DFT results

Crystal & System & Method & Remark & Defect transition level (+2/+1) above E_V of Al₀.₂₅Ga₀.₇₅N [eV] \\
\hline
Ga vacancy near the interface of Si₃N₄ on the polar faces of Al₀.₂₅Ga₀.₇₅N & Al₀.₂₅Ga₀.₇₅N side of interface 1 with Si₃N₄ (Al₀.₂₅Ga₀.₇₅N(0001), metal polarity), distance 3.2 Å & HISS & one site in one model; a metastable level in HSE06; the defect moves or rebonds away from this site; includes a wider rearrangement of the stack; a broken-symmetry spin state; the same calculation in HSE06 missed its lab check & 0.56 \\